Computed values

| crystal | system | theory | remark | binding energy E$_{b}$ of the platinum 4f7/2 level with respect to the Fermi energy after calibration to one experimental line [eV] | Pt 4f7/2 core-level shift with respect to the substrate line [eV] | initial-state term of ΔE$_{B}$(Pt 4f7/2) relative to the substrate line [eV] | ΔBE_final(Pt 4f7/2) vs. substrate peak [eV] |
|---|---|---|---|---|---|---|---|
| pristine platinum (111) substrate | surface Pt atom (bonded to 9 Pt, and to O of the adsorbate; 0.1 Å above the adsorbate-free surface's top heavy atom; one of 3 alike) beside the adsorbed product of the step MoO2Cl2 → MoOCl2* + O*, adsorbate coverage of 0.94 per nm² | r2SCAN ΔSCF on r2SCAN+rVV10 geometries | its lab check passed, but had no case like this; the program warned about the relaxation's electronic state; the product may have lower forms | 71.29 | 0.23 | 0.08 | 0.15 |